DFT (PBEsol) predicts that a sheet of In2SeS (+2.4% biaxial strain in its plane) (remark: doubtful) has an electron affinity of 4.79 eV. DFT (PBE) predicts that a sheet of WSeTe (+0.8% biaxial strain in its plane) (remark: doubtful) has an electron affinity of 4.04 eV. AM05 predicts that a 2D form of Zr₃Cl₄F₂ (+1.5% uniaxial strain in its plane, at right angles to a shortest lattice vector) has an electron affinity of 2.88 eV. PBE0@PBE gives a 2D form of Sb₂S₃ an electron affinity of 3.61 eV. DFT (PBE) predicts that a 2D form of GeWTe₃ has an electron affinity of 4.18 eV. DFT (PBEsol) gives a 2D form of MoTe₂ (+4.8% uniaxial strain along a shortest lattice vector) an electron affinity of 3.98 eV. HSEsol predicts that a sheet of InAlO3 (on the lattice of GaAlO3) (remark: doubtful) has an electron affinity of 7.66 eV. DFT (PBE) gives a 2D form of GeSe (-3% biaxial strain in its plane) an electron affinity of 3.73 eV. HSEsol predicts that a 2D form of MoW₃Te₈ has an electron affinity of 3.48 eV. DFT-LDA gives a 2D form of BiGaSe₂Te (on the lattice of BiSbSe2Te) (remark: doubtful) an electron affinity of 5.79 eV. RPBE predicts that a sheet of Bi2Sb2SeTe5 (+0.75% uniaxial strain along a shortest lattice vector) has an electron affinity of 4.35 eV. optB88-vdW gives a 2D form of HfSn₂Se₆ an electron affinity of 6.22 eV. DFT-LDA gives a 2D form of GeS (-2.4% biaxial strain in its plane) an electron affinity of 3.98 eV. HSE06 hybrid DFT gives a 2D form of BiScSTe₂ (+3% biaxial strain in its plane) (remark: doubtful) an electron affinity of 5.17 eV. HSE06@PBE predicts that a 2D form of Al₂TeSe (remark: doubtful) has an electron affinity of 3.36 eV. DFT (PBEsol) predicts that a sheet of TiSSe (remark: doubtful) has an electron affinity of 5.81 eV. PW91 gives a sheet of GaP an electron affinity of 4.39 eV. DFT (PBE) predicts that a 2D form of TiSnS₄ (+1% biaxial strain in its plane) has an electron affinity of 6.33 eV. HSE06@PBE predicts that a 2D form of Pb₂SSe (remark: doubtful) has an electron affinity of 2.86 eV. HSE06 hybrid DFT gives a 2D form of Ti₄S₄Te₃Se (remark: doubtful: the k-points may have missed a band edge, or a crossing of bands) an electron affinity of 4.55 eV. r2SCAN meta-GGA predicts that a 2D form of W₂Se₃Te (+0.75% uniaxial strain in its plane, at right angles to a shortest lattice vector) (remark: doubtful) has an electron affinity of 3.91 eV. BLYP gives a 2D form of In₃GaTe₄ (+1.5% biaxial strain in its plane) an electron affinity of 3.96 eV. PBE0@PBE gives a sheet of Zn2PCl (remark: doubtful) an electron affinity of 3.21 eV. DFT (PBE) gives a 2D form of MoSeTe (-1.5% uniaxial strain along a shortest lattice vector) (remark: doubtful) an electron affinity of 3.43 eV.